1. SSF⁺ + F + 2e⁻ channel in electron ionization of gaseous S$_2$F$_2$, parent molecule: disulfur difluoride: ωB97M-V//ωB97X-D3(BJ) (remark: not checked against measurements) thermochemical reaction threshold ΔE(0 K) 12.41 eV
2. gas-phase ion-pair formation e⁻ + GeH2Me → GeHMe⁺ + H⁻ + e⁻: r2SCAN-D4//ωB97X-D3(BJ) (remark: not checked against measurements) thermochemical reaction threshold ΔE(0 K) 10.12 eV
3. ionizing collision of an electron with a free InO$_2$ molecule producing InO + O⁺ + 2e: B2GP-PLYP-D3(BJ)//ωB97X-D3(BJ) (remark: not checked against measurements) thermochemical reaction threshold ΔE(0 K) 16.01 eV
4. the gas-phase dissociative ionization e⁻ + SiMe3(NEt2) → SiMe3⁺ + NEt2 + 2 e⁻: CCSD(T)//ωB97X-D3(BJ) (remark: not checked against measurements) thermochemical reaction threshold ΔE(0 K) 10.36 eV